First-principles data

When Si2H6(a) → SiH3SiH2(a) + H(a) on the Mo(110) surface with a preadsorbed chlorine density of 5.3 atoms/nm² (surface cell area 1.12 nm²) is calculated with r2SCAN+rVV10//rev-vdW-DF2 (remark: the same calculation in rev-vdW-DF2 missed its lab check on clean surfaces' barriers; the layer rearranges into a higher form than its reference, and a lower one may exist; an adsorbate has partly split; an adsorbed state may be short-lived; the top lies below the separated reactants or products), the reverse activation barrier from the separately adsorbed products is -0.04 eV.